{"compound": "calcium iron nitride (Ca11Fe2N10)", "space_group": "Cm, no. 8", "system": "for T = 600 K", "method": "r²SCAN", "a-axis κ_ph within one 100 nm crystallite [W/(m·K)]": 2.1, "single-grain lattice thermal conductivity κ_l (b axis, 100 nm grain) [W/(m·K)]": 1.5, "intragrain lattice thermal conductivity along c for a grain size of 100 nm [W/(m·K)]": 1.1}
{"compound": "Ba3Sr3As4P2", "space_group": "P-62m", "system": "at 300 K", "method": "r2SCAN+rVV10", "a-axis κ_ph within one 100 nm crystallite [W/(m·K)]": 1.8, "single-grain lattice thermal conductivity κ_l (b axis, 100 nm grain) [W/(m·K)]": 1.8, "intragrain lattice thermal conductivity along c for a grain size of 100 nm [W/(m·K)]": 2.2}
{"compound": "Ca2ZrTiGe2O10", "space_group": "P-1, no. 2", "system": "for T = 600 K", "method": "r²SCAN", "a-axis κ_ph within one 100 nm crystallite [W/(m·K)]": 1.9, "single-grain lattice thermal conductivity κ_l (b axis, 100 nm grain) [W/(m·K)]": 2.0, "intragrain lattice thermal conductivity along c for a grain size of 100 nm [W/(m·K)]": 1.9}
{"compound": "ScGaTeO6", "space_group": "P-31c, no. 163", "system": "for T = 300 K", "method": "r²SCAN", "a-axis κ_ph within one 100 nm crystallite [W/(m·K)]": 7.2, "single-grain lattice thermal conductivity κ_l (b axis, 100 nm grain) [W/(m·K)]": 7.2, "intragrain lattice thermal conductivity along c for a grain size of 100 nm [W/(m·K)]": 5.7}
{"compound": "Sr2Co(BO3)2", "space_group": "C2/m, no. 12", "system": "for T = 600 K", "method": "r2SCAN+U", "a-axis κ_ph within one 100 nm crystallite [W/(m·K)]": 1.9, "single-grain lattice thermal conductivity κ_l (b axis, 100 nm grain) [W/(m·K)]": 2.0, "intragrain lattice thermal conductivity along c for a grain size of 100 nm [W/(m·K)]": 1.7}
{"compound": "Ba5Sb3F", "space_group": "I4/mcm, no. 140", "system": "for T = 300 K", "method": "r2SCAN+rVV10", "a-axis κ_ph within one 100 nm crystallite [W/(m·K)]": 0.46, "single-grain lattice thermal conductivity κ_l (b axis, 100 nm grain) [W/(m·K)]": 0.46, "intragrain lattice thermal conductivity along c for a grain size of 100 nm [W/(m·K)]": 0.40}
{"compound": "sodium manganese sulfide (Na6MnS4)", "space_group": "P6_3mc, no. 186", "system": "for T = 300 K", "method": "r²SCAN", "a-axis κ_ph within one 100 nm crystallite [W/(m·K)]": 1.2, "single-grain lattice thermal conductivity κ_l (b axis, 100 nm grain) [W/(m·K)]": 1.2, "intragrain lattice thermal conductivity along c for a grain size of 100 nm [W/(m·K)]": 1.3}
{"compound": "low cordierite Mg2Al4Si5O18", "system": "for T = 300 K", "method": "r²SCAN", "a-axis κ_ph within one 100 nm crystallite [W/(m·K)]": 3.5, "single-grain lattice thermal conductivity κ_l (b axis, 100 nm grain) [W/(m·K)]": 3.6, "intragrain lattice thermal conductivity along c for a grain size of 100 nm [W/(m·K)]": 5.2}
{"compound": "BiMnSe2I", "space_group": "C2/m, no. 12", "system": "for T = 300 K", "method": "r2SCAN+rVV10", "a-axis κ_ph within one 100 nm crystallite [W/(m·K)]": 0.61, "single-grain lattice thermal conductivity κ_l (b axis, 100 nm grain) [W/(m·K)]": 1.2, "intragrain lattice thermal conductivity along c for a grain size of 100 nm [W/(m·K)]": 0.61}
{"compound": "CaFeAsF", "space_group": "P4/nmm", "system": "at 600 K", "method": "r²SCAN", "a-axis κ_ph within one 100 nm crystallite [W/(m·K)]": 3.3, "single-grain lattice thermal conductivity κ_l (b axis, 100 nm grain) [W/(m·K)]": 3.3, "intragrain lattice thermal conductivity along c for a grain size of 100 nm [W/(m·K)]": 1.3}
{"compound": "lanthanum zinc oxide (La2ZnO4)", "space_group": "Pnma, no. 62", "system": "for T = 300 K", "method": "r²SCAN", "a-axis κ_ph within one 100 nm crystallite [W/(m·K)]": 2.2, "single-grain lattice thermal conductivity κ_l (b axis, 100 nm grain) [W/(m·K)]": 3.2, "intragrain lattice thermal conductivity along c for a grain size of 100 nm [W/(m·K)]": 1.6}
{"compound": "BaMg2Se3", "space_group": "Immm", "system": "at 300 K", "method": "r2SCAN+rVV10", "a-axis κ_ph within one 100 nm crystallite [W/(m·K)]": 1.9, "single-grain lattice thermal conductivity κ_l (b axis, 100 nm grain) [W/(m·K)]": 2.3, "intragrain lattice thermal conductivity along c for a grain size of 100 nm [W/(m·K)]": 1.1}
{"compound": "β-KBiP2Se6", "system": "for T = 300 K", "method": "r2SCAN+rVV10", "a-axis κ_ph within one 100 nm crystallite [W/(m·K)]": 0.33, "single-grain lattice thermal conductivity κ_l (b axis, 100 nm grain) [W/(m·K)]": 0.37, "intragrain lattice thermal conductivity along c for a grain size of 100 nm [W/(m·K)]": 0.26}
{"compound": "Y(SeO3)F", "space_group": "P2_1/c, no. 14", "system": "for T = 300 K", "method": "r²SCAN", "a-axis κ_ph within one 100 nm crystallite [W/(m·K)]": 2.6, "single-grain lattice thermal conductivity κ_l (b axis, 100 nm grain) [W/(m·K)]": 2.2, "intragrain lattice thermal conductivity along c for a grain size of 100 nm [W/(m·K)]": 2.1}
{"compound": "cobalt vanadium oxide (CoVO4)", "space_group": "Cmcm, no. 63", "system": "for T = 600 K", "method": "r2SCAN+U", "a-axis κ_ph within one 100 nm crystallite [W/(m·K)]": 9.7, "single-grain lattice thermal conductivity κ_l (b axis, 100 nm grain) [W/(m·K)]": 9.7, "intragrain lattice thermal conductivity along c for a grain size of 100 nm [W/(m·K)]": 12}
{"compound": "Co2TeO3", "space_group": "C2/c", "system": "at 300 K", "method": "r2SCAN+U", "a-axis κ_ph within one 100 nm crystallite [W/(m·K)]": 5.3, "single-grain lattice thermal conductivity κ_l (b axis, 100 nm grain) [W/(m·K)]": 1.8, "intragrain lattice thermal conductivity along c for a grain size of 100 nm [W/(m·K)]": 3.4}
{"compound": "La2CrSbO7", "space_group": "Imma, no. 74", "system": "for T = 600 K", "method": "r2SCAN+U", "a-axis κ_ph within one 100 nm crystallite [W/(m·K)]": 1.8, "single-grain lattice thermal conductivity κ_l (b axis, 100 nm grain) [W/(m·K)]": 2.1, "intragrain lattice thermal conductivity along c for a grain size of 100 nm [W/(m·K)]": 1.8}
{"compound": "UP2S6", "space_group": "P4_2/m, no. 84", "system": "for T = 300 K", "method": "r2SCAN+rVV10", "a-axis κ_ph within one 100 nm crystallite [W/(m·K)]": 1.1, "single-grain lattice thermal conductivity κ_l (b axis, 100 nm grain) [W/(m·K)]": 1.1, "intragrain lattice thermal conductivity along c for a grain size of 100 nm [W/(m·K)]": 1.7}
{"compound": "Y2SeS2", "space_group": "Immm", "system": "at 600 K", "method": "r2SCAN+rVV10", "a-axis κ_ph within one 100 nm crystallite [W/(m·K)]": 3.5, "single-grain lattice thermal conductivity κ_l (b axis, 100 nm grain) [W/(m·K)]": 2.9, "intragrain lattice thermal conductivity along c for a grain size of 100 nm [W/(m·K)]": 1.5}
{"compound": "calcium bismuth vanadium oxide (Ca2BiVO6)", "space_group": "Cmc2_1, no. 36", "system": "for T = 300 K", "method": "r²SCAN", "a-axis κ_ph within one 100 nm crystallite [W/(m·K)]": 1.3, "single-grain lattice thermal conductivity κ_l (b axis, 100 nm grain) [W/(m·K)]": 0.89, "intragrain lattice thermal conductivity along c for a grain size of 100 nm [W/(m·K)]": 2.0}
{"compound": "Tl2SiS3", "space_group": "P-1, no. 2", "system": "for T = 300 K", "method": "r2SCAN+rVV10", "a-axis κ_ph within one 100 nm crystallite [W/(m·K)]": 0.39, "single-grain lattice thermal conductivity κ_l (b axis, 100 nm grain) [W/(m·K)]": 0.41, "intragrain lattice thermal conductivity along c for a grain size of 100 nm [W/(m·K)]": 0.44}
{"compound": "Pa2N3Cl", "space_group": "C2/m", "system": "at 600 K", "method": "r2SCAN+rVV10", "a-axis κ_ph within one 100 nm crystallite [W/(m·K)]": 0.52, "single-grain lattice thermal conductivity κ_l (b axis, 100 nm grain) [W/(m·K)]": 4.0, "intragrain lattice thermal conductivity along c for a grain size of 100 nm [W/(m·K)]": 2.9}
{"compound": "Sr2ZnSbN", "space_group": "P2_1/m, no. 11", "system": "for T = 600 K", "method": "r2SCAN+rVV10", "a-axis κ_ph within one 100 nm crystallite [W/(m·K)]": 1.2, "single-grain lattice thermal conductivity κ_l (b axis, 100 nm grain) [W/(m·K)]": 1.8, "intragrain lattice thermal conductivity along c for a grain size of 100 nm [W/(m·K)]": 0.83}
{"compound": "potassium zinc phosphide (KZnP)", "space_group": "P6_3/mmc, no. 194", "system": "for T = 300 K", "method": "r²SCAN", "a-axis κ_ph within one 100 nm crystallite [W/(m·K)]": 6.0, "single-grain lattice thermal conductivity κ_l (b axis, 100 nm grain) [W/(m·K)]": 6.0, "intragrain lattice thermal conductivity along c for a grain size of 100 nm [W/(m·K)]": 2.1}
{"compound": "samarium oxyfluoride", "space_group": "Pnma, no. 62", "system": "for T = 300 K", "method": "r²SCAN", "a-axis κ_ph within one 100 nm crystallite [W/(m·K)]": 1.7, "single-grain lattice thermal conductivity κ_l (b axis, 100 nm grain) [W/(m·K)]": 2.2, "intragrain lattice thermal conductivity along c for a grain size of 100 nm [W/(m·K)]": 1.9}
{"compound": "Ti8GeSi7", "space_group": "P-1", "system": "at 300 K", "method": "r²SCAN", "remark": "metallic, and in good metals electrons carry most of the heat; the lattice part leaves out scattering by electrons, so may be too high", "a-axis κ_ph within one 100 nm crystallite [W/(m·K)]": 8.4, "single-grain lattice thermal conductivity κ_l (b axis, 100 nm grain) [W/(m·K)]": 8.1, "intragrain lattice thermal conductivity along c for a grain size of 100 nm [W/(m·K)]": 9.0}
{"compound": "CsSi(P2O7)F", "space_group": "P21", "system": "at 300 K", "method": "r²SCAN", "a-axis κ_ph within one 100 nm crystallite [W/(m·K)]": 3.4, "single-grain lattice thermal conductivity κ_l (b axis, 100 nm grain) [W/(m·K)]": 1.5, "intragrain lattice thermal conductivity along c for a grain size of 100 nm [W/(m·K)]": 0.54}
{"compound": "Mg-Ti-Ni-Bi compound MgTiNi2Bi2", "space_group": "I-42d, no. 122", "system": "for T = 600 K", "method": "r²SCAN", "a-axis κ_ph within one 100 nm crystallite [W/(m·K)]": 2.4, "single-grain lattice thermal conductivity κ_l (b axis, 100 nm grain) [W/(m·K)]": 2.4, "intragrain lattice thermal conductivity along c for a grain size of 100 nm [W/(m·K)]": 2.3}
{"compound": "CsW3Br3Cl4", "space_group": "P-31c, no. 163", "system": "for T = 300 K", "method": "r2SCAN+U+rVV10", "a-axis κ_ph within one 100 nm crystallite [W/(m·K)]": 0.28, "single-grain lattice thermal conductivity κ_l (b axis, 100 nm grain) [W/(m·K)]": 0.28, "intragrain lattice thermal conductivity along c for a grain size of 100 nm [W/(m·K)]": 0.25}
{"compound": "strontium bismuth phosphide (Sr3BiP)", "space_group": "Pnma, no. 62", "system": "for T = 600 K", "method": "r2SCAN+rVV10", "a-axis κ_ph within one 100 nm crystallite [W/(m·K)]": 0.42, "single-grain lattice thermal conductivity κ_l (b axis, 100 nm grain) [W/(m·K)]": 0.48, "intragrain lattice thermal conductivity along c for a grain size of 100 nm [W/(m·K)]": 0.39}
{"compound": "barium praseodymium indium oxide (BaPr2In2O7)", "space_group": "P4_2/mnm, no. 136", "system": "for T = 300 K", "method": "r²SCAN", "a-axis κ_ph within one 100 nm crystallite [W/(m·K)]": 2.4, "single-grain lattice thermal conductivity κ_l (b axis, 100 nm grain) [W/(m·K)]": 2.4, "intragrain lattice thermal conductivity along c for a grain size of 100 nm [W/(m·K)]": 1.7}
{"compound": "U2ZrS5", "space_group": "Pnma", "system": "at 300 K", "method": "r²SCAN", "a-axis κ_ph within one 100 nm crystallite [W/(m·K)]": 1.1, "single-grain lattice thermal conductivity κ_l (b axis, 100 nm grain) [W/(m·K)]": 2.1, "intragrain lattice thermal conductivity along c for a grain size of 100 nm [W/(m·K)]": 1.4}